CdZnTe2 (space group P3m1) by PBE => electron band mass 0.06 m0